First-principles data

## ordered Ge0.25Si0.75(11-20) slab (P3m1), d_slab = 5.8 Å, hydrogen termination
PBEsol results
conduction band minimum below the vacuum level: 3.1 eV

## NbW4 intermetallic (I4/mmm), (1 1 0) slab, 6.7 Å thick layer
r2SCAN results
surface energy σ: 3.4 J/m^2

## Ga6As3PN2 (P1)
PET-OMat-S (machine-learned potential) results
shear modulus (VRH average): 52.84 GPa
Hill-averaged Young's modulus: 131.4 GPa
maximum phonon frequency at Γ (simulation cell): 522.8 1/cm
energy relative to the composition-weighted average of Ga3P2N and Ga3As2N in their Cmc21 forms: 3.264 meV/atom
Poisson's ratio (Voigt–Reuss–Hill average): 0.243
theoretical Vickers hardness (Hv, empirical model): 7.979 GPa

## face-centered cubic Au
PBE+D3(BJ) results
near-Fermi-level density of states (DOS, window half-width ≈ 0.2 eV): 0.294 states/eV per atom
mean Fermi velocity ⟨vF⟩: 13.23 10⁵ m/s

## Si2N2O (Cmc21), (010) surface, 8.3 Å film
PBEsol results
calculated direct gap Eg,dir: 3.171 eV

## Fe, (001) film, film thickness ~7 Å
PBEsol results
net magnetization: 2.7 Bohr magnetons per atom

## willemite-II Si3N4 (I-43d), C substituting for N, 12.5% C
r2SCAN+rVV10 results
remark: doubtful: the cells may be in different spin or electronic states, so their differences needn't come from the stated change
net spin magnetisation per cell: 1 Bohr magnetons
largest atomic spin magnetic moment: 0.393 Bohr magnetons

## ZrTi2VC4 (zirconium titanium vanadium carbide) (Pmmm), Mn on the vanadium site (Mn_V), 1/4 substitution
PBE results
lattice parameter a: 3.099 Å
b: 4.420 Å
unit-cell parameter c: 6.192 Å
average of the 6 shortest interatomic distances from the doping site: 2.142 Å
relative variation of the volume per atom: -0.108 %

## Cs2FI (P4/mbm)
BLYP results
bulk modulus B0: 12 GPa

## LuNbSe4 (P-6m2), Mo substituting for Nb, under -1% of biaxial strain in the (0001) plane, 1 in 4
vdW-DF-cx results
remark: doubtful: it includes the strain energy of another functional's geometry
substitution energy E_sub: 0.7 eV

## TiW2ReS8 (Pmm2)
PBE+D3(BJ) results
enthalpy of formation: -0.9 eV per atom

## B27 TiSi(1 0 0) slab, 6.5 Å thick layer
PBE results
remark: doubtful
near-Fermi-level density of states (DOS, window half-width ≈ 0.2 eV): 0.592 states/eV per atom

## Ni4AuCuSn2 (R-3m), neutral Ni-on-Sn antisite, 32-atom cell, from the pure elements
r2SCAN+rVV10 results
E_f: 1.4 eV

## W2Ta4CN5 (Pm)
PBEsol results
volume per atom: 11 Å³/atom

## B2 AlRh(1 1 0) slab (Pm-3m), 4.2 Å thick layer
PBEsol results
remark: doubtful: it includes the strain energy of another functional's geometry
surface energy σ: 2.4 J/m^2

## ordered Si0.5Ge0.5(0 0 1) slab (C2/m), d_slab = 13.4 Å, hydrogen termination
PBEsol results
ionization potential (IP): 4.7 eV